First-principles data

MgSnPbTe3 (Imm2) was studied in r2SCAN+SOC, where its ΔH_f equals -0.52 eV per atom.
Within mBEEF, IrCuAl3 (No. 107) is found to have a ΔH_f of -0.51 eV per atom.